Calculated properties

When a dilute Si dopant in Re₂B₃ (P6₃/mmc) is calculated with r2SCAN, the heat of solution of Si on B's site is 0.93 eV, the heat of solution of Si on B's site at saturation is 1.55 eV and the change of volume by one atom of Si on B's site is 8.0 Å³.